[DFT (PBEsol)] Ga4Al2As3P3 in P3m1: elastic constant C13 = 37.92 GPa, elastic constant C33 = 156.5 GPa, elastic constant C44 = 40.48 GPa, Poisson's ratio (Hill average) = 0.253, Vickers hardness (empirical estimate) = 6.944 GPa, longitudinal speed of sound in a polycrystal = 5.755 km/s
[MACE-MPA-0 (machine-learned potential)] MgInGaTe4 in I-4, tetragonal: bulk modulus = 27 GPa
[WC] CaTiP2O8 in C2/m, +3.6% biaxial strain in the (100) plane, other dimensions held: theoretical band gap = 2.28 eV
[DFT (LDA)] CaMgPb2P4 in I-4, tetragonal: theoretical band gap = 0.46 eV
[hybrid DFT (HSE06)] Ag2TiSSe2 in Cmc21: theoretical smallest direct gap = 1.368 eV
[hybrid DFT (HSE06)] ordered MoSSe0.5Te0.5, freestanding sheet, +0.8% biaxial strain in its plane (remark: doubtful): ionization energy = 6.11 eV
[DFT (LDA)] CaLaGaPb in Amm2, orthorhombic: theoretical band gap = 0.00 eV
[PET-OMAD-S (machine-learned potential)] Nb2GaSi in P63/mmc, hexagonal: bulk modulus = 140 GPa